Calculated properties

When the (111) surface of Mo4CP2 (space group Pbam) is calculated with r²SCAN, the surface energy σ is 1.70 J/m².